First-principles data

Task: estimate the ωB97M-V/SMD//B3LYP-D4 with no outer waters result for aqueous [WO3F(OH)]²⁻ (distorted trigonal bipyramidal, singlet).
Answer: Wiberg bond order from W to F 0.35, lowest Wiberg bond order from W to oxo 1.40, highest Wiberg bond order from W to oxo 1.43 and Wiberg bond order from W to hydroxide 0.63